Computed values

## ZnSiN<sub>2</sub>(11-20) in R-3m, 7.1 Å film
revPBE+D3(BJ) results
remark: doubtful: the cell's symmetry or starting geometry may have kept it from a lower structure
electron affinity: 3.89 eV

## Li<sub>3</sub>Sb(11-20) in P6<sub>3</sub>/mmc, 6.8 Å film
PBE results
electron affinity: 3.09 eV
experiment: Li3Sb (hexagonal, P63/mmc): electron affinity 2.9 eV (n-type)